We ran rev-vdW-DF2 on an ordered monolayer of the sulfonic acid C6H6O3S (R-SO3H → RSO3* + ½ H2, R = phenyl) on bare Al(111) (4.15 molecules per nm², 2 per cell) (remark: this kind of calculation missed its lab check) and found that its monolayer thickness (top atom of the uncoated surface to top atom of the molecules, excluding H) is 6.9 Å.
When an ordered monolayer of the thiol C7H8S (R-SH → RS* + H*, R = benzyl, H* on a surface anion) on pristine (110) surface of rutile TiO2 (5.23 × 10¹⁴ molecules/cm², 2 per cell) is calculated with rev-vdW-DF2 (remark: this kind of calculation missed its lab check; sensitive to the slab's thickness; not every molecule is bonded to the surface; protons moved, so the layer isn't quite the equation's product), the monolayer thickness (top atom of the uncoated surface to top atom of the molecules, excluding H) is 7.2 Å.
When an ordered monolayer of the amine C10H6F17N (R-NH2 → RNH2*, R = 1H,1H,2H,2H-perfluorodecyl) on pristine m-ZrO2(001) (3.73 × 10¹⁴ molecules/cm², 1 per cell) is calculated with rev-vdW-DF2 (remark: this kind of calculation missed its lab check), the monolayer thickness (top atom of the uncoated surface to top atom of the molecules, excluding H) is 14.3 Å.
We ran rev-vdW-DF2 on an ordered monolayer of the carboxylic acid C19H38O2 (R-COOH → RCOO* + H*, R = octadecyl, H* on a surface anion) on bare β-Ga2O3(010) (2.91 molecules per nm², 2 per cell) (remark: this kind of calculation missed its lab check) and found that its monolayer thickness (top atom of the uncoated surface to top atom of the molecules, excluding H) is 14.2 Å.
When an ordered monolayer of C6H6O (R-OH → RO* + H*, R = phenyl, H* on a surface anion) on adsorbate-free α-Al2O3(1-102) (4.11 × 10¹⁴ molecules/cm², 2 per cell) is calculated with rev-vdW-DF2 (remark: this kind of calculation missed its lab check), the monolayer thickness (top atom of the uncoated surface to top atom of the molecules, excluding H) is 4.6 Å.
When an ordered monolayer of the alkyne C8H6 (R-C≡CH → RCC* + ½ H2, R = phenyl) on bare NiAl(110) surface (3.46 × 10¹⁴ molecules/cm², 2 per cell) is calculated with rev-vdW-DF2 (remark: this kind of calculation missed its lab check), the monolayer thickness (top atom of the uncoated surface to top atom of the molecules, excluding H) is 5.6 Å.
When an ordered monolayer of the sulfonic acid C18H38O3S (R-SO3H → RSO3* + H*, R = octadecyl, H* on a surface anion) on bare tetragonal SrTiO3(001), SrO-ended (4.95 × 10¹⁴ molecules/cm², 3 per cell) is calculated with rev-vdW-DF2 (remark: this kind of calculation missed its lab check), the monolayer thickness (top atom of the uncoated surface to top atom of the molecules, excluding H) is 22.9 Å.
We ran rev-vdW-DF2 on an ordered monolayer of the phosphonic acid C11H23O3P (R-PO(OH)2 → RPO3H* + ½ H2, R = undec-10-enyl) on clean Ta(110) (3.72 × 10¹⁴ molecules/cm², 2 per cell) (remark: this kind of calculation missed its lab check) and found that its monolayer thickness (top atom of the uncoated surface to top atom of the molecules, excluding H) is 12.6 Å.